{"formula": "CaAs", "sg": "P-62m", "case": "(10-10) face, 4.5 Å thin film", "xc": "HSE06", "remark": "doubtful: this k-mesh is coarse for a metal", "electron affinity (EA) [eV]": 2.4}
{"formula": "ordered In0.2Al0.8Sb", "sg": "I-4m2", "case": "(100) face, 6.6 Å thin film", "xc": "r2SCAN", "electron affinity (EA) [eV]": 4.8}
{"formula": "NaO2Cl", "sg": "C2/c", "case": "(100) face, 5.8 Å thin film", "xc": "HSE12", "electron affinity (EA) [eV]": 1.1}
{"formula": "BaAlSnH", "case": "(11-20) film, about 11 Å thick (on the ordered crystal's own axes)", "xc": "r2SCAN", "electron affinity (EA) [eV]": 3.5}
{"formula": "ThOI2", "sg": "R3m", "case": "sheet, 1 layer", "xc": "r2SCAN+D3(BJ)", "electron affinity (EA) [eV]": 4.1}
{"formula": "orthorhombic CuGeO3", "sg": "Pmma", "case": "sheet, 1 layer", "xc": "HSE06+D3(BJ)", "remark": "not the ground state", "electron affinity (EA) [eV]": 4.7}
{"formula": "SiBiTe3", "sg": "R-3", "case": "two-dimensional crystal, 1L", "xc": "r2SCAN", "electron affinity (EA) [eV]": 3.8}
{"formula": "ScTlGeBr6", "sg": "P312", "case": "(11-20) surface, 7.0 Å film", "xc": "HSE06", "electron affinity (EA) [eV]": 3.2}
{"formula": "Sr2SbSnP", "sg": "P21/m", "case": "(010) surface, 13.2 Å film", "xc": "r2SCAN+SOC", "electron affinity (EA) [eV]": 3.5}
{"formula": "BaGaAl", "sg": "P4/nmm", "case": "(100) face, 4.4 Å thin film", "xc": "optB88-vdW", "electron affinity (EA) [eV]": 2.7}
{"formula": "AgCd2AlSe4", "sg": "I-42m", "case": "(100) face, 15.0 Å thin film", "xc": "LDA", "electron affinity (EA) [eV]": 5.3}
{"formula": "K2PdF3Br", "sg": "Amm2", "case": "(010) face, 9.9 Å thin film", "xc": "HISS+SOC", "electron affinity (EA) [eV]": 3.0}
{"formula": "InAsS3", "case": "neutral S-site vacancy (next to 1 As and 2 In) in a sheet, 20-atom supercell", "xc": "mBEEF", "remark": "doubtful", "electron affinity (EA) [eV]": 4.8}
{"formula": "ScBr3 (scandium bromide)", "case": "two-dimensional crystal", "xc": "PBEsol", "electron affinity (EA) [eV]": 4.1}
{"formula": "Rb2NaMnH6", "sg": "P-3m1", "case": "(11-20) face, 5.9 Å thin film", "xc": "HISS", "electron affinity (EA) [eV]": 1.3}
{"formula": "InGa3Se3S", "sg": "Pm", "case": "two-dimensional crystal, 2-layer stack", "xc": "PBEsol+D3(BJ)", "remark": "doubtful", "electron affinity (EA) [eV]": 4.3}
{"formula": "BiTaO4", "sg": "Cm", "case": "(010) surface, 5.9 Å film", "xc": "HISS", "electron affinity (EA) [eV]": 2.0}
{"formula": "In2Al2N3P", "sg": "P3m1", "case": "(11-20) face, 8.5 Å thin film", "xc": "PBEsol", "electron affinity (EA) [eV]": 4.3}
{"formula": "orthorhombic antiperovskite Ba3GeO", "case": "(100) face, 15.1 Å thin film", "xc": "SOGGA", "electron affinity (EA) [eV]": 1.6}
{"formula": "MoInO4", "sg": "Cmmm", "case": "(010) face, 6.8 Å thin film", "xc": "PBEsol+U+SOC", "electron affinity (EA) [eV]": 5.0}
{"formula": "WMo2Se4Te2", "case": "Bi substituting for Se (site 2 of 4) in a sheet, 1/12 substitution", "xc": "revTPSS", "remark": "doubtful", "electron affinity (EA) [eV]": 5.2}
{"formula": "K6AsBi", "sg": "P-6m2", "case": "(11-20) surface, 8.9 Å film", "xc": "HISS", "electron affinity (EA) [eV]": 2.5}
{"formula": "MgLu2TiO6", "sg": "P21/c", "case": "(010) surface, 8.3 Å film", "xc": "SOGGA", "electron affinity (EA) [eV]": 2.7}
{"formula": "Na2CrO4 (sodium chromate)", "sg": "I-42m", "case": "(100) face, 11.0 Å thin film", "xc": "optPBE-vdW", "electron affinity (EA) [eV]": 4.0}